Simulation summary

According to DFT (LDA), triclinic ordered Pb₂CdO₂Br₁.₅Cl₀.₅ (P1) (remark: doubtful: it includes the strain energy of another functional's geometry) has a mixing energy relative to Pb₂CdO₂Cl₂ and Pb₂CdO₂Br₂ in the C2/m structure of 1.453 meV per atom.